Computed values

Calculations on Cd migration by the vacancy mechanism in Rh (space group Fm-3m) (on Rh's site, paired with a vacancy of Rh) with r2SCAN yield a Bader charge of Cd (in the lowest state) of 0.45 e, a magnetic moment of Cd (in the lowest state) of 0 μB, a relaxation volume (in the lowest state) of 0.1 Å³ and a shortest Cd-Rh distance (in the lowest state) of 2.69 Å. With r2SCAN, we obtain for vacancy-mediated Cd diffusion in TaC (space group Fm-3m, no. 225) (on C's site, paired with a vacancy of C) a Bader charge of Cd (in the lowest state) of -0.64 e, a magnetic moment of Cd (in the lowest state) of 0 μB, a relaxation volume (in the lowest state) of 13.3 Å³, a shortest Cd-Ta distance (in the lowest state) of 2.51 Å and a shortest Cd-C distance (in the lowest state) of 3.12 Å.